Computed values

Calculations on Ta3NbGe2C2 in P3m1 with r2SCAN yield a main component Vzz of the EFG tensor at Nb of 0.22 ×10²¹ V/m², a ηQ(Nb) of 0.00, a magnitude of the Nb quadrupole coupling constant of 1.72 MHz and a highest zero-field quadrupole resonance frequency of the Nb nuclei of 0.287 MHz.